- amorphous In-Zn oxide (In:Zn = 1:3), H atom (neighbours Zn at 1.65 Å (which has 4 O), Zn at 1.77 Å (5 O); nearest O at 2.38 and 2.58 Å) at interstitial H (charge -1; as H on metal; nearest metals Zn at 1.7 Å, Zn at 1.8 Å, Zn at 2.4 Å, Zn at 3.0 Å and Zn at 3.3 Å): LAK on r2SCAN geometries (remark: such values missed their lab check, which had only other elements; a learned potential made the glass; it may ionize in a larger cell; usually not the lowest form at this charge) quadrupole coupling C_Q of ²H 0.063 MHz, field-gradient asymmetry η 0.24
- In-Ga-Zn oxide (amorphous, 1:2:1 metal atomic ratio), H atom (neighbours In at 1.75 Å (which has 5 O), Ga at 1.81 Å (4 O); nearest O at 2.19 and 2.49 Å) at interstitial H (charge -1; as H on metal; nearest metals In at 1.7 Å, Ga at 1.8 Å, Ga at 2.5 Å, Zn at 3.1 Å and Ga at 3.4 Å): r²SCAN (remark: such values missed their lab check, which had only other elements; a learned potential made the glass; usually not the lowest form at this charge; includes a lasting rearrangement of the glass) quadrupole coupling C_Q of ²H 0.063 MHz, field-gradient asymmetry η 0.47
- In-Ga-Zn oxide (amorphous, 2:3:1 metal atomic ratio), H atom (neighbours Ga at 1.71 Å (which has 4 O), In at 2.01 Å (5 O); nearest O at 2.48 and 2.51 Å) at an O vacancy holding one H (charge -1; as H on metal; the missing O was bonded to 1 In and 2 Ga; nearest metals In at 1.8 Å, Ga at 1.8 Å, Ga at 2.4 Å, Zn at 2.8 Å and In at 2.9 Å): LAK on r2SCAN geometries (remark: such values missed their lab check, which had only other elements; a learned potential made the glass; metals trap two of the electrons, and in HSE06 such forms are almost never as stable as charge +1) quadrupole coupling C_Q of ²H 0.042 MHz, field-gradient asymmetry η 0.82
- amorphous In-Ga-Zn oxide (In:Ga:Zn = 1:3:6), H atom (neighbours Ga at 1.68 Å (which has 3 O), Ga at 1.69 Å (3 O); nearest O at 2.66 and 2.79 Å) at an O vacancy holding one H (charge +1; as H on metal; the missing O was bonded to 2 Ga and 1 Zn; nearest metals Ga at 1.8 Å, Ga at 1.8 Å, Zn at 2.6 Å, Zn at 3.2 Å and Ga at 3.4 Å): LAK on r2SCAN geometries (remark: such values missed their lab check, which had only other elements; a learned potential made the glass) quadrupole coupling C_Q of ²H 0.081 MHz, field-gradient asymmetry η 0.33
- gallium zinc oxide (amorphous, 1 Ga per 1 Zn), H atom (of a hydroxyl; nearest O at 1.015 and 1.55 Å; its O has Zn at 2.01 Å (which has 3 O), Ga at 2.03 Å (4 O), Zn at 2.07 Å (4 O)) at interstitial H (charge -1; as a hydroxyl; nearest metals Zn at 2.4 Å, Zn at 2.5 Å, Ga at 2.6 Å, Zn at 2.7 Å and Ga at 2.9 Å): HSE06 on r2SCAN geometries (remark: such values missed their lab check, which had only other elements; a learned potential made the glass; metals trap two of the electrons) quadrupole coupling C_Q of ²H 0.161 MHz, field-gradient asymmetry η 0.03
- amorphous In-Ga oxide (In:Ga = 1:5), H atom (of a hydroxyl; nearest O at 1.043 and 1.44 Å; its O has Ga at 1.88 Å (which has 4 O), Ga at 1.89 Å (5 O)) at interstitial H (charge +1; as a hydroxyl; nearest metals Ga at 2.3 Å, Ga at 2.6 Å, Ga at 2.8 Å, Ga at 2.8 Å and Ga at 2.8 Å): LAK on r2SCAN geometries (remark: such values missed their lab check, which had only other elements; a learned potential made the glass) quadrupole coupling C_Q of ²H 0.113 MHz, field-gradient asymmetry η 0.10
- amorphous In-Zn oxide (In:Zn = 2:1), H atom (neighbours In at 1.84 Å (which has 4 O), In at 1.85 Å (4 O); nearest O at 2.55 and 2.58 Å) at an O vacancy holding two H (charge 0; as two H on metals; the missing O was bonded to 3 In and 1 Zn; nearest metals In at 2.0 Å, In at 2.1 Å, In at 2.4 Å, Zn at 2.7 Å and In at 3.3 Å): r²SCAN (remark: such values missed their lab check, which had only other elements; a learned potential made the glass) quadrupole coupling C_Q of ²H 0.071 MHz, field-gradient asymmetry η 0.09
- amorphous Ga2O3, H atom (neighbours Ga at 1.60 Å (which has 3 O), Ga at 2.05 Å (5 O); nearest O at 2.58 and 2.64 Å) at interstitial H (charge -1; as H on metal; nearest metals Ga at 1.6 Å, Ga at 2.0 Å, Ga at 3.1 Å, Ga at 3.6 Å and Ga at 3.6 Å): HSE06 on r2SCAN geometries (remark: such values missed their lab check, which had only other elements; a learned potential made the glass; usually not the lowest form at this charge) quadrupole coupling C_Q of ²H 0.057 MHz, field-gradient asymmetry η 0.46
- In-Ga-Zn oxide (amorphous, 10:1:1 metal atomic ratio), H atom (of a hydroxyl; nearest O at 0.988 and 1.79 Å; its O has Zn at 1.99 Å (which has 5 O), In at 2.25 Å (6 O), In at 2.33 Å (5 O)) at interstitial H (charge +1; as a hydroxyl; nearest metals Zn at 2.5 Å, In at 2.8 Å, In at 2.9 Å, In at 2.9 Å and In at 3.0 Å): HSE06 on r2SCAN geometries (remark: such values missed their lab check, which had only other elements; a learned potential made the glass) quadrupole coupling C_Q of ²H 0.225 MHz, field-gradient asymmetry η 0.04
- In-Ga-Zn oxide (amorphous, 2:1:3 metal atomic ratio), H atom (neighbours Ga at 1.82 Å (which has 4 O), In at 1.88 Å (5 O); nearest O at 2.37 and 2.42 Å; H at 1.58 Å) at an O vacancy with two H 3.6 and 3.9 Å away (charge +2; as one H on metal and a hydroxyl; the missing O was bonded to 1 In and 3 Zn; the metals nearest to the vacant site are Zn at 1.7 Å, Zn at 2.2 Å, Zn at 2.2 Å, In at 2.5 Å and Zn at 3.0 Å): r²SCAN (remark: such values missed their lab check, which had only other elements; a learned potential made the glass) quadrupole coupling C_Q of ²H 0.065 MHz, field-gradient asymmetry η 0.28
- In-Ga-Zn oxide (amorphous, 1:1:4 metal atomic ratio), H atom (of a hydroxyl; nearest O at 0.976 and 2.02 Å; its O has Zn at 1.97 Å (which has 4 O), Zn at 2.08 Å (5 O), Zn at 2.21 Å (5 O)) at interstitial H (charge +1; as a hydroxyl; nearest metals Zn at 2.4 Å, Zn at 2.5 Å, Zn at 2.5 Å, Zn at 2.7 Å and In at 3.2 Å): LAK on r2SCAN geometries (remark: such values missed their lab check, which had only other elements; a learned potential made the glass) quadrupole coupling C_Q of ²H 0.263 MHz, field-gradient asymmetry η 0.03
- gallium zinc oxide (amorphous, 1 Ga per 2 Zn), H atom (neighbours Zn at 1.63 Å (which has 3 O), Zn at 1.73 Å (4 O), Zn at 1.97 Å (4 O); nearest O at 2.47 and 2.49 Å) at interstitial H (charge -1; as H on metal; nearest metals Zn at 1.6 Å, Zn at 1.7 Å, Zn at 2.0 Å, Zn at 2.7 Å and Zn at 3.4 Å): LAK on r2SCAN geometries (remark: such values missed their lab check, which had only other elements; a learned potential made the glass; usually not the lowest form at this charge) quadrupole coupling C_Q of ²H 0.043 MHz, field-gradient asymmetry η 0.84